1. tetragonal As2BaMn2 [I4/mmm, no. 139], biaxially strained by +1% in the (001) plane: LDA net magnetic moment μ 0.00 Bohr magnetons per atom
2. rhombohedral MgO5Zn4 [R3m, no. 160]: MACE-MPA-0 (machine-learned potential) Hill-averaged shear modulus GH 43.23 GPa, Young's modulus (Voigt–Reuss–Hill average) 116.5 GPa, elastic stiffness c11 202.6 GPa, elastic stiffness c12 97.64 GPa, elastic stiffness c13 81.87 GPa, elastic stiffness c33 214.8 GPa
3. trigonal AlCu2InO4 [P312, no. 149]: revPBE+D3 (remark: doubtful) harmonic mean of the directional hole effective masses 3.056 m_e
4. LiPt2 [Fd-3m]: PBE (remark: doubtful) density of electronic states g(E) within roughly 0.2 eV on either side of the Fermi level 0.398 states/eV per atom
5. hexagonal CuTi [P-6m2, no. 187], 3 GPa: r2SCAN density of electronic states g(E) within roughly 0.2 eV on either side of the Fermi level 1.053 states/eV per atom, mean magnitude of the group velocity on the Fermi surface 3.006 10⁵ m/s
6. tetragonal Ba2O9SrTi3 [P4/mmm, no. 123], +0.5% uniaxial deformation along [001]: r2SCAN mean atomic volume 12.5 Å³/atom
7. orthorhombic KO6SV [P212121, no. 19], applied [100]–[010] shear of +3.6%: LDA theoretical lowest direct band-gap energy E_dir 1.776 eV
8. ZrVSi2 [Pmmm]: PBEsol formation energy from the elements -0.42 eV/atom